First-principles data

Calculations on an O atom (neighbours Ga at 1.81 Å (which has 4 O), Zn at 2.00 Å (4 O), In at 2.08 Å (5 O); 2.46 Å from the defect) at an O vacancy (charge +2; the missing O was bonded to 1 In, 1 Ga and 1 Zn; nearest metals In at 2.2 Å, Ga at 2.5 Å, Zn at 2.7 Å, Zn at 2.7 Å and In at 3.5 Å) in amorphous In-Ga-Zn oxide (In:Ga:Zn = 3:2:1) (1 eV broadening, energy scale calibrated to ZnO's measured peak) with r2SCAN with half a core hole (remark: not checked against measurements; a learned potential made the glass) yield a peak absorption cross section at the oxygen K edge (1st peak out of 3) of 0.91 Mb, a cross section at the 2nd of 3 maxima in the O K-edge NEXAFS of 0.87 Mb and an absolute height of the 3rd of 3 oxygen K-edge absorption peaks of 0.91 Mb.
With detailed balance with unit sticking on optB88-vdW//rev-vdW-DF2, we obtain for Al(N(CH3)2)2(EtCp) adsorbed on Al-terminated NiAl(100) (remark: the same calculation in rev-vdW-DF2 missed its lab check on binding energies; an adsorbate's ring lies on the surface, and has nearly left its metal; some starts fell apart, so it may be short-lived) a desorption rate constant at 200 °C, log10(k/s⁻¹) of -23.5, a desorption rate constant at 300 °C, log10(k/s⁻¹) of -15.4 and a desorption rate constant at 400 °C, log10(k/s⁻¹) of -9.7.
With HSE06 ΔSCF on r2SCAN+rVV10 geometries, we obtain for a Si atom (bonded to 2 H and N, and to 2 O of the surface) of intact adsorbed SiH3(NMe2) on hydroxylated monoclinic HfO2(-111), with 2.3 terminal OH and 2.3 bridging OH per nm² (coverage 0.76 per nm²) (remark: its lab check passed, but had no case like this) a Si 2p3/2 BE (vs. E_vac of the adsorbate-free surface, one-point calibration to experiment) of 106.32 eV.
Calculations on the decomposition of CH3CH2OH* to CH2CH2OH* + H* on the (110) surface of molybdenum precovered with ethylbenzene at 1.7 molecules per square nanometer (1.75 nm² cell, PhEt: ethylbenzene) with r2SCAN+rVV10//rev-vdW-DF2 (remark: the same calculation in rev-vdW-DF2 missed its lab check on clean surfaces' barriers; the search may have missed a lower arrangement of the layer; the clean surface's cell may differ in width) yield a ΔE_TS relative to the clean surface (gas-phase reference for both) of 0.32 eV.
With r2SCAN+rVV10//rev-vdW-DF2, we obtain for RuO4* → RuO3* + O* on Ru(0001) precovered with 5.9 CH3/nm² (periodic surface cell of 1.02 square nanometres) (remark: the same calculation in rev-vdW-DF2 missed its lab check on clean surfaces' barriers; the clean surface's value is doubtful) a ΔE_TS relative to the clean surface (gas-phase reference for both) of 1.06 eV.
Calculations on the recoil ejection of Si(CH3)3 from the surface of amorphous SiO2 with 2.1 OSiMe3/nm² and 2.1 OH/nm² (entire Si(CH3)3 fragment knocked perpendicularly away from the surface, initially held by 1 Si–O bond with its Si atom 2.09 Å lower than the highest atom, lateral cell area 1.45 nm², 0 K) with r²SCAN (remark: a learned potential made the glass) yield a bond length d_Si–O to the substrate before the impulse of 1.66 Å, a group-internal mean Si–C bond length, pre-kick of 1.86 Å, a group-internal mean C–H bond length, pre-kick of 1.09 Å, a sum of Bader charges over the group's atoms prior to recoil of 0.84 e, an initial Bader charge of the Si recoil atom of 2.89 e and a pre-recoil average Bader net charge of the oxygen atoms bonded to it of -1.63 e.
Calculations on the gas-phase ion-pair formation e⁻ + Ni(OH)(dmap) → Ni(OH)⁻ + dmap⁺ (rearranged) + e⁻ (dmap: 1-dimethylamino-2-propoxo) with r2SCAN-D4//ωB97X-D3(BJ) (remark: not checked against measurements; a ground state's spin is unsure) yield a thermodynamic threshold (T = 0 K) of 7.92 eV.
Calculations on the O_i–Si_C pair in 4H-SiC (P6_3mc, hexagonal) (quasi-cubic C site, spin moment 1 μB in charge state +3 and 0 μB in charge state +2) with HISS (remark: one charge is never the lowest (negative U); such values missed their lab check) yield a vertical optical emission energy, conduction band to defect, charge +3 before capture of 2.83 eV and a vertical absorption energy for exciting a valence band electron to the defect at charge +3 of 0.85 eV.
With PW6B95-D3(BJ)//ωB97X-D3(BJ), we obtain for the abstraction reaction Ta(CH3)3Cl2 + Cl → Ta(CH2)(CH3)2Cl2 + HCl in the gas phase (remark: the same calculation in ωB97M-V missed its lab check on activation energies; the saddle lies below the separated products) a ΔH‡(298 K) relative to separated reactants on the doublet surface of -28.8 kJ mol⁻¹.
With HSE06, we obtain for interstitial O near the orthorhombic Hf0.5Zr0.5O2(100)/amorphous SiO2 interface (1.3 Å from interface 1 on the a-SiO2 side, q = 0: 1 O + 1 Si neighbours, q = -2: 1 Hf + 1 Si neighbours) (remark: one site in one model; this method missed its lab check) a Fermi-contact term A_iso for O-17, atom of highest spin density, q = -1 of -43.2 MHz.
Calculations on H migration by the interstitial mechanism in Ta4N5 (I4/m) with RPBE on rescaled r2SCAN geometries (remark: not checked against measurements) yield a classical migration barrier in the [001] direction (no zero-point correction) of 1.90 eV and an energy barrier for [001] diffusion with zero-point vibrational energy from r2SCAN of 1.84 eV.
With LAK on r2SCAN geometries, we obtain for an O atom (bonded to 2 Ga and 1 Zn; 3.36 Å from the defect) at an O vacancy (charge 0; the missing O was bonded to 1 Ga and 3 Zn; nearest metals Zn at 1.4 Å, Zn at 1.8 Å, Zn at 2.1 Å, Ga at 2.2 Å and Ga at 3.5 Å) in a-GaZnO (Ga:Zn = 1:1) (remark: such values missed their lab check; a learned potential made the glass; the sign means little, as η is near 1) a ¹⁷O C_Q of 4.22 MHz.
Calculations on an O atom (neighbours Zn at 1.99 Å (which has 4 O), Zn at 2.07 Å (3 O), In at 2.11 Å (5 O), In at 2.22 Å (6 O); 3.22 Å from the defect) at an O vacancy (charge 0; the missing O was bonded to 4 Zn; nearest metals Zn at 1.6 Å, Zn at 1.7 Å, Zn at 1.8 Å, Zn at 1.8 Å and Ga at 3.5 Å) in amorphous In-Ga-Zn oxide (In:Ga:Zn = 1:1:4) (1 eV broadening, energy scale calibrated to ZnO's measured peak) with LAK with a full core hole on r2SCAN geometries (remark: such values missed their lab check; a learned potential made the glass) yield a leading-edge position of the O K-edge XAS at σ_abs = 0.25 Mb of 531.69 eV, a centre of gravity of the oxygen K-edge X-ray absorption spectrum over 528–548 eV of 538.48 eV, an E_peak (O K-edge XAS, peak 1 of 2) of 533.0 eV and an O K-edge NEXAFS peak energy (2nd peak out of 2) of 540.4 eV.
With PBE0-D3(BJ) on r2SCAN+rVV10 geometries, we obtain for one triplet O2 molecule in glassy Hf2Si2O5N2 (site of lowest insertion energy in one supercell, nearest atom of the unperturbed glass 2.46 Å from its center, tightest contact O–O 2.52 Å) (remark: not checked against measurements; a learned potential made the glass; the search can miss sites where the gas takes an electron or reacts) an incorporation energy E_inc (free-gas reference, negative means bound) of 0.90 eV.
With r2SCAN+rVV10, we obtain for tetragonal (P42/nmc) HfO2 with Si on 6.25% of the cation sites and Ti on 6.25% of the cation sites (stress-free, one quasi-random Hf28Si2Ti2O64 cell) (remark: the tetragonal cell is distorted, and is tetragonal only on average) a volume per cation of 32.79 Å3.
With r²SCAN, we obtain for GeTe (R3m, rhombohedral) (polar rhombohedral structure, in uniaxial strain normal to (11-20), lateral lattice held) (remark: past the first instability in r2SCAN) a Ge-Te bond length (most elongated bond of this type) under a tensile strain of 6% of 3.418 Å, a Ge-Te bond length (most elongated bond of this type) under a tensile strain of 9% of 3.479 Å, a Ge-Te bond length (most elongated bond of this type) under a tensile strain of 12% of 3.546 Å, a Ge-Te bond length (most elongated bond of this type) under a tensile strain of 15% of 3.615 Å, a Ge-Te bond length (most elongated bond of this type) under a tensile strain of 18% of 3.688 Å and a Ge-Te bond length (most elongated bond of this type) under a tensile strain of 21% of 3.758 Å.
Calculations on a C atom (in C2H6Al; bonded to 3 H and Al; one of 2 alike) of the adsorbed product of the step S-H* + AlMe3 → S-AlMe2* + CH4 on zinc-blende ZnS(110) at 1 ML H2S (one per top Zn), a third of it split into SH and H (coverage = 0.82/nm2) with PBEsol ΔSCF on r2SCAN+rVV10 geometries (remark: its lab check passed, but had no case like this; the surface is metastable, as it has a lower form; the product may have lower forms) yield a C 1s BE (vs. E_vac of the adsorbate-free surface, one-point calibration to experiment) of 288.15 eV.
Calculations on a C atom (bonded to 3 H and C) of gaseous ethylmethylamine (HNEtMe) (isolated, in vacuum) with CCSD(T) with a fixed core hole on r2SCAN+rVV10 geometries yield a carbon 1s core-electron binding energy shift (ΔCEBE) from C bonded to 4 H in gaseous CH4 of -0.25 eV.
With r²SCAN, we obtain for Ni_i in a-SiOCN:H (11% H) (net charge +2, mean of per-cell minimum-energy sites) (remark: this method missed its lab check; the glass is a bond-switching model) a shortest interatomic distance from Ni of 2.04 Å.
Calculations on an O atom (bonded to 1 In and 3 Zn at 1.90 to 2.16 Å) in a-InZnO (In:Zn = 1:1) (pristine, quenched model 6) with r2SCAN with semicore states (remark: such values missed their lab check; a learned potential made the glass) yield a ¹⁷O C_Q of 3.16 MHz.
Calculations on an orthorhombic (Pca2_1) ZrO2(001) ferroelectric capacitor with Mo-terminated MoN(0001) electrodes at zero bias (t_FE = 8 cation layers, MoN (NiAs type) strained to the FE, abrupt interfaces, single domain, P referenced to Fm-3m fluorite) with PBEsol on r2SCAN+rVV10 geometries (remark: not checked against measurements; the electrode is strained by up to 7.6%) yield an out-of-plane E-field in the film (negative if depolarizing) of 5.0 MV/cm.
Calculations on the Sc_Ga–Mn_Ga pair in GaN (charge +2, spin 1, about Cs symmetry, nucleus: Ga with 4 N at 1.92 to 2.06 Å, 3.27 Å from the atom with the most spin, mean of 2 alike) with HSE06 (remark: the isotropic part lacks core polarization) yield a Fermi contact term for ⁶⁹Ga of 26.9 MHz and an anisotropic part (A∥ − a_iso)/2 of the ⁶⁹Ga hyperfine interaction of 1.48 MHz.
Calculations on Ru_Ge in Ge4SeS3 (P-1, triclinic) (alloy with ordered site occupancy, 2i crystallographic site with 3 adjacent sulfur atoms, 2.44 Å away on average) with r2SCAN+rVV10 (remark: the spin is unsure) yield a no. of unpaired electrons for defect charge 0 of 0.0, a no. of unpaired electrons for defect charge -1 of 1 and a local magnetic moment on the Ru atom in charge state -1, within its PAW sphere of 0.42 Bohr magnetons.
With HSE06, we obtain for Tc_Zr in m-ZrO2 (charge +1, spin 1, about C1 symmetry, nucleus: O with 1 Tc at 1.97 Å and 2 Zr at 2.13 to 2.17 Å, 1.97 Å from the atom with the most spin) an isotropic hyperfine interaction with the oxygen-17 nucleus of -2.11 MHz, an anisotropic ¹⁷O hyperfine coupling constant b (A∥ = a + 2b) of -6.35 MHz, an eQV_zz/h at the ¹⁷O nucleus of -5.08 MHz, an asymmetry of the EFG tensor of 0.10, a net spin within the atom's Voronoi cell of 0.109 electrons and a N_s↑ − N_s↓ in the atom's PAW sphere of 0.001 electrons.
Calculations on Tc on Si's site in beta-Si3N4 (P63/m) (charge +2, spin 1/2, about Cs symmetry, nucleus: Si with 4 N at 1.71 to 1.78 Å, 3.02 Å from the atom with the most spin, mean of 2 alike) with PBEsol on HSE06 geometries yield a net spin within the atom's Voronoi cell of 0.009 electrons.
With r2SCAN+rVV10, we obtain for a Si atom (in SiH3; bonded to 3 H, and to N of the surface) of reacted Si2H6 (split into H5NSi (with NH2 from the slab, with no bond to the surface) and SiH3 (on Si)) on Si(100)-(2×1) slab with one NH2 at the same end of every dimer in a row and one H at the opposite end (coverage = 0.85/nm2) (remark: other products may be lower) a Si-H bond length (min) of 1.48 Å, a largest bonded Si–H distance of 1.49 Å, a r(Si_ads–N_surf) of 1.72 Å and a z coordinate relative to the highest non-hydrogen atom of the slab without adsorbate of 3.0 Å.
With r2SCAN+rVV10, we obtain for the etch step F(g) → F (on its neighbour Si), with the surface's Si-Si parted (the first reaction of F• near the Ge-Si back bond of (*Ge)(*Si)(*SiF)GeF) on Si0.5Ge0.5(100)-(2×1) slab with every dimer atom bonded to a single F (near the site: one Si atom starts bonded to Si at 2.34, Si at 2.37, Si at 2.37, Ge at 2.40 Å, 1.22 nm² cell) (remark: one random arrangement of the alloy) a zero-point vibrational energy correction to the reaction energy, separated reactants to product of 0.05 eV.
Calculations on a Zn atom (neighbours O at 1.95, 1.95, 1.97 and 2.09 Å; nearest metal In at 2.85 Å; 2.23 Å from the defect) at an O vacancy (charge +2; the missing O was bonded to 2 In and 2 Zn; nearest metals In at 2.1 Å, Zn at 2.2 Å, In at 2.6 Å, Zn at 2.8 Å and In at 3.4 Å) in amorphous mixed oxide of indium, gallium and zinc in the atomic proportions 5:1:3 with LAK on r2SCAN geometries (remark: such values missed their lab check; a learned potential made the glass) yield a C_Q (e²qQ/h) of ⁶⁷Zn of 21.9 MHz and an asymmetry η_Q of the quadrupole coupling tensor of 0.70.
Calculations on atomic Al adsorbed on Al-terminated RuAl(100) precovered with 14.9 Al per nm² (1.61 nm² cell) with optB88-vdW//rev-vdW-DF2 (remark: the same calculation in rev-vdW-DF2 missed its lab check on clean surfaces; the layer is metastable; the clean surface's cell may differ in width) yield a change in E_ads with respect to the pristine surface (positive = less strongly bound) of -0.73 eV.
Calculations on In_P in InP (charge +2, spin 1, about C3v symmetry, nucleus: P with 4 In at 2.55 to 2.56 Å, 8.15 Å from the atom with the most spin, mean of 3 alike) with PBEsol on HSE06 geometries (remark: the ground state is unsure; the isotropic part lacks core polarization; in a test radical the isotropic part was over 25% off the all-electron value) yield an isotropic hfcc a(³¹P) of 8.21 MHz and a ³¹P dipolar HFC A_dip (A∥ = A_iso + 2A_dip) of 2.31 MHz.
Calculations on a neutral Be atom on In's site in clean InP(110) (1.47 nm² cell) with r2SCAN+rVV10 yield a Be Bader charge, top atomic layer of 1.61 e, a second-layer Be Bader charge of 1.61 e, a Bader atomic charge of Be in layer 3 of 1.61 e, a Be Bader charge (4th atomic layer) of 1.61 e and a Bader charge of the Be atom in the sixth atomic layer of 1.61 e.
Calculations on CHCCCHCO(a) → CHCCCH(a) + CO(a) on the rhodium (100) surface with rev-vdW-DF2 yield a transition-state C–C bond length for the bond being broken of 1.71 Å, a TS imaginary mode frequency with a frozen slab (absolute value) of 389 cm^-1, a total net Bader charge of the adsorbed species in the TS geometry of -0.60 e and a zero-point energy correction to the forward activation energy of -0.05 eV.